Computed values

crystal  theory  distance to the nearest Ni atom (at the step's foot) [Å]  Bader charge (at the step's foot) [e]  magnitude of its Hirshfeld spin moment (at the step's foot) [μB]
a single Rh adatom at a close-packed step of Ni(100)  RPBE  2.47  -0.19  1.09